DFT results

| crystal | space group | case | functional | remark | result | lab value |
|---|---|---|---|---|---|---|
| BaAl2S2Se2 | Cccm, No. 66 | - | LMBJ | - | hole mass (harmonic mean over directions) 0.954 m_e | - |
| Rh3NiZn4 | P4/mmm, No. 123 | - | DFT (r2SCAN) | - | lattice constant a 2.966 Å; lattice constant c 11.71 Å | - |
| K3H2F(100) | Immm, No. 71 | 7.7 Å film | DFT (r2SCAN) | - | electron affinity 0.4 eV | - |
| GaAl4As2Sb3 | P1, No. 1 | neutral V_{Sb} (next to 4 Al), 40-atom cell | DFT (r2SCAN) | - | net spin moment of the cell 1 μB; largest spin moment on one atom 0.223 μB | - |
| ScZrSi | P4/nmm, No. 129 | - | DFT (r2SCAN) | - | volume 21 Å³/atom | - |
| MgCd5Te6 | P2, No. 3 | neutral Cd_{Te} (next to 4 Cd), 24-atom cell | DFT (r2SCAN) | - | mean outward shift of the defect site's first shell of neighbours -0.107 Å; largest shift of a host atom 0.989 Å | - |
| Y5Si3 | P63/mcm | Cd substituting for Si, 1 in 18 | vdW-DF-cx | - | density of states within about 0.4 eV of the Fermi level 0.719 states/eV per atom | - |
| MgPb5S2Se4 | P-1, No. 2 | In_{Pb} (next to 6 Se), 1 in 20 | hybrid DFT (HSE06) | - | calculated widest gap near the Fermi level 0.706 eV; calculated gap between filled and empty levels 0.000 eV | - |
| TlMnCl3(010) | Pnma, No. 62 | 5.6 Å film | PET-OMat-S (machine-learned potential) | - | surface energy 0.1 J/m2 | - |
| Au2Ag6Sb | Immm | (010) surface, 17.4 Å film | HISS | - | work function 4.0 eV | - |
| NaLiZnTe2 | P3m1 | - | PET-MAD-S 1.6 (machine-learned potential) | - | volume 26 Å³/atom | - |
| Mg3PdAl | Pmmn, No. 59 | - | DFT (r2SCAN) | - | calculated band gap 0.0 eV | - |
| MgCd4Se2Te3 | Cm, No. 8 | - | PBEsol+D3(BJ) | - | hole mass (harmonic mean over directions) 0.209 m_e | - |
| UAs | Pm-3m, No. 221 | - | r²SCAN+SOC | - | magnetic moment 1.4 μB/atom | - |
| Cd3Hg2S3Se2 | C2 | - | PET-MAD-S 1.6 (machine-learned potential) | without LO-TO splitting | highest zone-center phonon 272 cm-1 | - |
| Pb2O3(001) | P21/c, No. 14 | 7.2 Å film | DFT (PBEsol) | - | ionization potential 5.6 eV | - |
| Ba2RuFeO6 | Fm-3m, No. 225 | S_{O}, 1 in 24 | DFT (PBEsol) | not the ground state; doubtful: the cells may be in different spin or electronic states, so their differences needn't come from the stated change | net spin moment of the cell 22.69 μB | - |
| Au4GeSb3 | Pm-3m, No. 221 | Ni_{Au} (next to 6 Sb), 1 in 16 | DFT (r2SCAN) | doubtful | substitution energy -0.2 eV | - |
| PtCu3(0001) | P63/mmc, No. 194 | 8.4 Å film | hybrid DFT (HSE06) | - | calculated band gap 0.0 eV | bulk PtCu3 (disordered fcc (A1), Fm-3m): band gap 0 eV (metallic, no gap) |
| LuTaN2O | Pmc21 | neutral N vacancy (site 2 of 3), 40-atom cell, from the pure elements | PET-OMAD-S (machine-learned potential) | - | formation energy 2.4 eV | - |
| CuAlTe2 | - | sheet | r²SCAN+D3(BJ) | - | ionization potential 4.7 eV | - |
| TiCo3 | - | (0001) film, about 8 Å thick, with Pt for the outermost Ti | DFT (PBEsol) | doubtful | density of states within about 0.2 eV of the Fermi level 1.098 states/eV per atom; spin polarisation near the Fermi level -55.37 %; largest spin moment on one atom 1.552 μB | - |
| Mg2Al2Se3Te2 | P-3m1, No. 164 | - | HSE06+D3 | - | lattice constant a 4.026 Å; lattice constant c 16.62 Å; density 4.233 g/cm³; mean distance to the nearest neighbour 2.512 Å; mean spacing of the layers 16.62 Å | - |
| Ag2CdSiS4 | Pmn21 | O substituting for S (site 1 of 3), 1 in 16 | MACE-MPA-0+D3(BJ) (machine-learned potential) | - | substitution energy -1.5 eV | - |
| Zr4CoGa(101) | P4/mcc, No. 124 | 4.1 Å film | DFT (r2SCAN) | - | density of states within about 0.2 eV of the Fermi level 1.103 states/eV per atom | - |
| Zr4CSb2As | P-3m1 | - | PET-OMAD-S (machine-learned potential) | - | shear modulus (Hill average) 64.77 GPa; Young's modulus (Hill average) 165.9 GPa; elastic constant C11 175.3 GPa; elastic constant C12 81.37 GPa; elastic constant C13 105.5 GPa; elastic constant C33 212.2 GPa | - |
| AgSn2InTe4 | P2/m, No. 10 | neutral Ag_{i}, 32-atom cell | r²SCAN+SOC | - | density of states within about 0.4 eV of the Fermi level 0.350 states/eV per atom | - |
| TiRh8 | - | (110) film, about 11 Å thick ({100} on the underlying cubic axes), with Pd for the outermost Rh | HISS | - | work function 4.6 eV | - |
| ilmenite-type ZnGeO3 | R-3, No. 148 | Pd_{Zn}, 1 in 8 | DFT (r2SCAN) | - | calculated widest gap near the Fermi level 1.903 eV; calculated gap between filled and empty levels 1.903 eV | - |
| FeNb2O6(001) | C2/m, No. 12 | 17.9 Å film | hybrid DFT (HSE06) | - | ionization potential 5.2 eV | - |
| Pt2NiCuAl6 | Cm, No. 8 | - | hybrid DFT (HSE06) | - | density of states within about 0.2 eV of the Fermi level 0.175 states/eV per atom | - |
| CoNiCu2(11-20) | R-3m, No. 166 | 7.4 Å film | DFT (PBEsol) | - | magnetic moment 0.5 μB/atom | - |